* triclinic Ti<sub>6</sub>Bi<sub>7</sub>SrO<sub>24</sub> (P1): r2SCAN C<sub>45</sub> 1.4 GPa, C<sub>46</sub> -0.6 GPa, C<sub>56</sub> -6.1 GPa
* Ba3MgZn2 (P4/mmm): r2SCAN bare plasma frequency ω<sub>pl</sub> 4.00 eV, root-mean-square Fermi velocity 5.56 ×10⁵ m/s, ρλ 17.6 ×10⁻¹⁶ Ω m², smallest intraband plasma frequency 3.86 eV, maximum plasma frequency 4.07 eV, ρλ product along the best axis 16.6 ×10⁻¹⁶ Ω m²
* triclinic Ca<sub>2</sub>MnB<sub>2</sub>O<sub>6</sub> (P-1): r²SCAN+U shifted to the HSE06 gap refractive index (589 nm, 45° from c) 1.75, refractive index at 589 nm in a direction 15° from the b axis 1.80, index of refraction at 589 nm along a principal axis tilted 22° from a 1.81
* tetragonal RhYPO (P4/nmm): r2SCAN electronic density of states at the Fermi level N(E<sub>F</sub>) 0.39 per eV per atom
* orthorhombic SnScAgS<sub>3</sub> (Pnma): r2SCAN energy above the ground-state hull 70 meV/atom, cohesive energy 4.22 eV atom⁻¹, density 4.56 g cm⁻³, DFT+SOC formation energy -1.050 eV atom⁻¹
* orthorhombic ZnCaCs<sub>2</sub>As<sub>2</sub> (Ibam): r²SCAN+rVV10 shifted to the HSE06 gap long-wavelength refractive index 2.64, clamped-ion dielectric permittivity ε(∞) 6.99, real part of the complex refractive index at 589 nm 3.12, birefringence in the long-wavelength limit 0.152, birefringence value (Δn) at λ = 589 nm 0.287, direct optical absorption onset E<sub>onset</sub> at 1 μm⁻¹ 2.23 eV
* orthorhombic CdK<sub>2</sub>HBr<sub>5</sub> (Cmc2<sub>1</sub>): r²SCAN+rVV10 computed band-gap energy 3.30 eV
* orthorhombic ZnErRbTe<sub>3</sub> (Cmcm): r²SCAN+rVV10 electron effective mass m<sub>n</sub>* (density of states) 0.86 m₀, effective conduction band density of states (300 K) 2e+19 cm⁻³, energy separation between the two lowest conduction bands 0.29 eV, m<sub>h</sub> 0.43 m₀, density-of-states mass m<sub>d</sub>* for holes 0.70 m₀, VB effective density of states at 300 K 1.5e+19 cm⁻³